Simulation summary

Co in Fm-3m, Hf substituting for Co, 6.25% Hf / DFT-r2SCAN / density of states within about 0.4 eV of the Fermi level 0.730 states/eV per atom / spin polarisation near the Fermi level -64.14 % / net spin moment of the cell 25.86 μB / largest spin moment on one atom 2.026 μB